First-principles data

| compound | symmetry | case | theory | remark | isotropic ¹¹⁵In hyperfine coupling a [MHz] | axial ¹¹⁵In hyperfine coupling b (A∥ = a + 2b) [MHz] |
|---|---|---|---|---|---|---|
| c-In$_{2}$O$_{3}$ | - | In monovacancy paired with substitutional Sn on the In site (VIn–SnIn), charge -1, spin 1/2, on the In site with 6 O at a mean 2.18 Å and the In site with 6 O at a mean 2.19 Å, about C1 symmetry, nucleus: In with 6 O at 2.12 to 2.23 Å, 4.7 Å from the atom with the most spin | HSE06 | this charge is never the stable one; the isotropic part lacks core polarization | -19.1 | 0.97 |
| ZnGaInO$_{4}$ | P2/m, no. 10 | interstitial O paired with substitutional Al on the Ga site (O$_\text{i}$–Al$_\text{Ga}$), Ga and Zn ordered in rows, charge +1, spin 1/2, about Cs symmetry, nucleus: In with 6 O at 2.13 to 2.36 Å, 2.36 Å from the atom with the most spin | DD-PBE0 on HSE06 geometries | the isotropic part lacks core polarization | -12.4 | -0.57 |